DFT results

When the recoil ejection of Hf(NH2) from the surface of aminated monoclinic HfO2(001), with 3.8 bridging NH2 and 3.8 bridging OH per nm² (kick along the outward normal to the group Hf(NH2) as a whole with ligands that it shared with its neighbours, which has 5 Hf-O and 1 N-Hf bonds to the surface and whose Hf lies 2.15 Å below the highest atom, 1.06 nm² cell at 0 K) is calculated with r²SCAN, the mean Bader charge of the Hf bonded to it (before the kick) is 2.61 e and the mean Bader charge of the O bonded to it (before the kick) is -1.32 e.